First-principles data

SiO2 on Si(001), Si dangling bond (backed by three Si, a model of the Pb1 centre) with Sb in place of the Si near the interface, d_int = 0.7 Å (in Si, from interface #2)
functional: r2SCAN
remark: one site in one model; shallow levels aren't counted
equilibrium charge state for any Fermi level position in the Si gap: 0.00 e

gas-phase reaction WF5(NHMe) → WF5 + NHMe
functional: a collision-limit estimate on PBE0-D3(BJ)
remark: not checked against measurements
upper limit of log10 k∞ (k∞ in s⁻¹) at 200 °C: -14.2
upper limit of log10 k∞ (k∞ in s⁻¹) at 300 °C: -8.2
upper limit of log10 k∞ (k∞ in s⁻¹) at 400 °C: -4.1

gas-phase reaction CH3NH2 → CH2NH2 + H
functional: rev-vdW-DF2//PBE0-D3(BJ)
remark: not checked against measurements
reaction enthalpy at 298 K: 377.3 kJ mol⁻¹

PF3 on Ni/Si-terminated NiSi(111) in the presence of preadsorbed silicon (13.0 × 10¹⁴ atoms/cm²), in-plane cell area 1.54 nm²
functional: optB88-vdW//rev-vdW-DF2
remark: the same calculation in rev-vdW-DF2 missed its lab check on clean surfaces; the search may have missed a lower arrangement of the layer
adsorption energy (negative values indicate binding): -0.35 eV